* CoSi (P2<sub>1</sub>3), randomly distributed C_Si substitutional defects, defect-to-lattice-site ratio 6.2:100, corresponding to 12% of the silicon positions: r2SCAN on PBEsol geometries density of states at the Fermi level 0.22 states/(eV atom)
* MoP (P-6m2), freestanding 0.84-nm-thick (10-10)-oriented thin film, non-symmetric slab, 6 layers of atoms, phosphorus-terminated upper face decorated with ordered chlorine adatoms at an areal density of 9.7 nm⁻²: PBEsol on rescaled r2SCAN geometries density of states at the Fermi energy per conductor atom 0.690 states/(eV atom)
* NbAs (I4<sub>1</sub>md), freestanding 0.59-nm-thick (001)-oriented thin film, asymmetric slab of 4 atomic layers, Nb-terminated top surface: PBEsol on rescaled r2SCAN geometries density of states at the Fermi level 0.797 states/(eV atom)
* Al3Sc (Pm-3m), free-standing 1.84 nm thick (100) film, 9 atomic layers, both faces Al-terminated: PBEsol on rescaled r2SCAN geometries density of states at the Fermi level 0.259 states/(eV atom)
* NiAl (Pm-3m), free-standing 0.74 nm thick (111) film, 9 atomic layers, both faces Al-terminated, with 7.1 Cl atoms/nm² adsorbed in an ordered layer on the top face: r²SCAN density of states at the Fermi energy per conductor atom 0.503 states/(eV atom)
* NiSi (Pnma), randomly placed Si atoms on Ni sites, 3.1 per 100 lattice sites, or 6% of the Ni sites: GGA-PBEsol (remark: a cell changed shape, which a film might not allow) density of states at the Fermi level 0.33 states/(eV atom)
* Cu (Fm-3m), freestanding 1.79-nm-thick (100)-oriented thin film, 10 monolayers: PBEsol on rescaled r2SCAN geometries density of states at the Fermi level 0.301 states/(eV atom)
* PtSi (Pnma), randomly distributed Si vacancies, defect-to-lattice-site ratio 6.0:100, corresponding to 12% of the silicon positions: r2SCAN on PBEsol geometries (remark: the perfect host distorts too; a cell changed shape, which a film might not allow) density of states at the Fermi level 0.23 states/(eV atom)